{"formula": "hydroxyl-terminated MgO(111) (bridging OH, 13.1 nm⁻²)", "case": "band of the C-H stretch of CH3 bonded to N (mixed with the antisymmetric C-H stretch of CH3 bonded to N; the 2nd highest in wavenumber of 3 such; 5 modes per cell) at the reacting site after the step O-H* + Hf(NMe2)4 → O-Hf(NMe2)3* + HNMe2, slab model with a cell area of 0.9 nm²", "xc": "PBEsol", "remark": "not checked against measurements; the product may have lower forms", "absolute IR intensity A per cell (E-field perpendicular to the surface) [km/mol]": 160}
{"formula": "Si2CN4", "sg": "Aea2, No. 41", "case": "nickel interstitial", "xc": "r2SCAN", "Bader charge on Ni for defect charge state q = +2 [e]": 1.16, "Bader charge on Ni for defect charge state q = +1 [e]": 0.76, "Bader charge on Ni for defect charge state q = 0 [e]": 0.53, "Bader charge on Ni for defect charge state q = -1 [e]": 0.50, "Bader charge on Ni for defect charge state q = -2 [e]": 0.61, "Bader charge on Ni for defect charge state q = -3 [e]": 0.61}
{"formula": "the gas-phase dissociative ionization e⁻ + MoO2Cl2(thf) → MoO2Cl(thf)⁺ + Cl + 2 e⁻", "case": "thf: tetrahydrofuran", "xc": "PBE0-D3(BJ)//ωB97X-D3(BJ)", "remark": "not checked against measurements", "thermodynamic threshold energy at 0 K [eV]": 10.32}
{"formula": "Co", "sg": "Fm-3m, No. 225", "case": "Si solute atom at the (111) surface, substitutional Si in the Co edge row of a close-packed step (type B, triangular microfacet), Si–Si spacing 7.3 Å along the step, unreconstructed vicinal (332) with 11.3 Å terraces", "xc": "PBEsol", "remark": "converged only to about 0.04 eV", "ΔΦ relative to the clean surface [eV]": 0.08}
{"formula": "ZrSi2", "sg": "Cmcm, No. 63", "case": "bound B–vacancy pair, with the vacancy on the Zr site,, B coordination: 3 Si + 1 Zr, off-lattice host Si", "xc": "r2SCAN", "remark": "rough, from a coarse k-mesh", "relaxation volume ΔV_rel [Å3]": -9.5}
{"formula": "NH2O⁻-induced rupture of the Si–C bond of Si(OH)2F-CH2SiH3 (a molecular model of SiC or SiCO) in aqueous media", "case": "3 additional explicit water molecules, 1 M etchant, associative mechanism", "xc": "ωB97M-V/SMD//B3LYP-D4", "remark": "this method missed its lab check", "Gibbs free energy of association of the separated reactants into the reactant complex at 25 °C [kJ mol⁻¹]": -35.3, "ΔG‡(TS1) relative to separated reactants (Si–O formation + 2 H transfers, 25 °C) [kJ mol⁻¹]": 32.0, "G(first intermediate, adduct) − G(separated reactants) at 25 °C [kJ mol⁻¹]": -12.8, "Gibbs energy at 25 °C of the second transition state, where the silicon–oxygen bond forms, referenced to infinitely separated reactants [kJ mol⁻¹]": 46.1, "G_rel of intermediate 2 (adduct, 25 °C, reference: reactants at infinite separation) [kJ mol⁻¹]": 38.6, "relative free energy of the third TS with respect to the separated reactants, Si-C scission and H transfer at 25 °C [kJ mol⁻¹]": 102.6}
{"formula": "a-InGaZnO4 (cooling rate 3 K/ps)", "case": "Zn atom (bonded to 4 O at 1.92 to 2.16 Å), pristine, quenched model 6", "xc": "HSE06 on r2SCAN geometries", "remark": "such values missed their lab check; a learned potential made the glass", "C_Q(⁶⁷Zn) [MHz]": -28.1}
{"formula": "CuAl2", "sg": "I4/mcm, No. 140", "case": "V dissolved, chemical potentials bounded by the elemental phases or spontaneous vacancy formation, competing compounds not considered", "xc": "r2SCAN", "remark": "this method missed its lab check; this route is in doubt", "equilibrium activation energy Q for diffusion via Al vacancies in the Cu-rich limit, measured from its lowest-energy site [eV]": 1.77, "equilibrium activation energy Q for diffusion via Al vacancies in the Al-rich limit, measured from its lowest-energy site [eV]": 2.01}
{"formula": "non-crystalline Ga-Zn oxide of metal composition Ga:Zn = 1:1", "case": "Ga atom (bonded to 4 O; 2.38 Å from the defect) at interstitial H (charge +1; as a hydroxyl; nearest metals Ga at 2.4 Å, Zn at 2.6 Å, Zn at 2.6 Å, Ga at 2.6 Å and Zn at 2.7 Å)", "xc": "r2SCAN", "remark": "such values missed their lab check; a learned potential made the glass", "NQCC C_Q for Ga-71 [MHz]": -8.8, "electric field gradient asymmetry parameter": 0.49}
{"formula": "NiF2 (110)", "case": "reaction Ni(NH3)* + 2 F* → Ni vacancy + NiF2(NH3)(g) at a top Ni atom (originally bonded to 5 F), in-plane supercell area: 1.20 nm2", "xc": "r2SCAN+rVV10", "remark": "not checked against measurements", "E_des(etch product) [eV]": 6.18}
{"formula": "bare m-HfO2(-111) surface", "case": "O atom (bonded to C, and to Hf of the surface; O-C 1.29 Å, O-surface Hf 2.13 Å) of intact adsorbed CoCp(CO)2, adsorbed at a surface density of 0.76 × 10¹⁴ per cm²", "xc": "r2SCAN on r2SCAN+rVV10 geometries", "ground-state Bader charge of O [e]": -1.23, "Bader charge on O in the core-hole state, including the charge of the hole [e]": -0.74, "adsorbate's uptake of Bader electrons in response to core ionisation (overstates the charge transfer)": 0.29}
{"formula": "α-cristobalite SiO2(101) with a single-silanol density of 4.9 nm⁻²", "case": "reaction O-SiH(NMe2)2* + NH3 → O-Si(NH2)(NMe2)2* + H2 (co-reactant's ligand exchange; following O-H* + SiH(NMe2)3 → O-SiH(NMe2)2* + HNMe2; the grafted Si is bonded to one O of the surface), computational cell spanning 1.63 nm^2", "xc": "HSE06-D3(BJ)//r2SCAN+rVV10", "remark": "r2SCAN+rVV10 missed its lab check on barriers; a higher saddle may lie on the way", "forward barrier from the adsorbed state [eV]": 1.66, "relative energy of the TS (separated reactants = 0) [eV]": 1.01, "transition-state energy relative to the adsorbed products [eV]": 1.16}
{"formula": "a 4-atom Rh cluster on bare IrO2(110)", "case": "lowest form found, unreacted with the surface", "xc": "RPBE", "remark": "the same calculation in r2SCAN+rVV10 missed its lab check; may include a change of the surface itself; the thin slab distorts", "average adatom–adatom binding energy per atom of the cluster, isolated-adatom reference (positive = attractive) [eV]": 0.71, "reaction energy for cluster(N) → cluster(N−1) + isolated adatom, all adsorbed [eV]": 1.47, "E/atom above the bulk metal [eV]": 1.11, "binding energy per atom relative to free atoms (positive = bound) [eV]": 3.87, "reaction energy for dissociation into adsorbed fragments of 2 and 2 atoms [eV]": 0.65}
{"formula": "clean (0001) surface of hexagonal La2O3", "case": "Xe atom (bonded to La of the surface) of reacted XeF2 (split into Xe (on La) and 2 × F (on La)), adsorbed at a surface density of 0.83 × 10¹⁴ per cm²", "xc": "HSE06 ΔSCF on r2SCAN+rVV10 geometries", "remark": "not checked against measurements; other products may be lower; a little less sure, as it converged slowly", "Xe 3d5/2 XPS peak shift in binding energy, referenced to Xe with 2 bonded F neighbours in XeF2 vapour [eV]": -3.73}
{"formula": "the reaction H2* + Cl* → HCl* + H* on Si-terminated CoSi2(111) precovered with 9.9 Cl per nm²", "case": "1.12 nm² cell", "xc": "rev-vdW-DF2", "remark": "the layer has a lower arrangement that the search missed; the barrier may be too high, as the path starts above the reactants' lowest state; may include a further rebuilding of the surface", "H–H distance at the transition state (breaking bond) [angstrom]": 0.80, "H-Cl bond length in the transition state (forming bond) [angstrom]": 2.04, "rigid-slab imaginary frequency at the first-order saddle point, given as a positive number [cm⁻¹]": 51, "Q_ads^TS (Bader, net) [e]": -0.51, "zero-point energy contribution to the forward activation barrier [eV]": 0.08}
{"formula": "4H-SiC", "case": "antisite carbon on the silicon sublattice neighboring sulfur replacing carbon, 4H polytype, charge 0, on the C site with 4 Si at 1.88 to 1.90 Å and the Si site with 4 C at 1.88 to 1.89 Å, atom: C with 3 C at 1.62 Å, part of the defect", "xc": "r2SCAN ΔSCF", "remark": "such values missed their lab check", "C 1s core-level shift with respect to the site-averaged pristine bulk value [eV]": 1.20, "initial-state component of the C 1s XPS chemical shift, referenced to the mean of all carbon sites in the defect-free crystal [eV]": 1.73, "final-state relaxation contribution to the C 1s BE shift from the perfect-lattice C site average [eV]": -0.53}